Simulation summary

otherwise H-covered 4H-SiC(000-1) with bilayer steps, reaction CH3Cl(g) → CH3* + Cl* (dissociative adsorption; CH3 goes to the C atom and Cl to the Si atom) at an atom of a step's edge and a top atom bonded to it (bare Si and bare C), 2.62 nm² cell by r2SCAN+rVV10 -> d(C–C) at the TS (bond formed) 3.30 angstrom, d(Cl–Si) at the TS (bond formed) 2.24 angstrom, TS bond length of the C–Cl bond that is cleaved 2.26 angstrom, lower bound on the imaginary mode frequency at the first-order saddle point 594 cm-1